Within r2SCAN+rVV10, In-substituted wurtzite Al<sub>0.83</sub>Sc<sub>0.17</sub>N (8.33% cation-site substitution) (no applied stress, one SQS realization with cell contents Al<sub>36</sub>Sc<sub>8</sub>In<sub>4</sub>N<sub>48</sub>, uniformly poled (one domain)) is found to have a clamped-ion e33 of -0.54 C/m2, an ion-relaxation contribution to e33 of 2.38 C/m2 and a clamped-ion elastic stiffness C33 of 405 GPa.
Within r2SCAN+rVV10, La-substituted wurtzite Al<sub>0.67</sub>Sc<sub>0.33</sub>N (16.7% cation-site substitution) (no applied stress, one SQS realization with cell contents Al<sub>24</sub>Sc<sub>16</sub>La<sub>8</sub>N<sub>48</sub>, uniformly poled (one domain)) is found to have a clamped-ion e33 of -0.60 C/m2, an ion-relaxation contribution to e33 of 2.70 C/m2 and a clamped-ion elastic stiffness C33 of 325 GPa.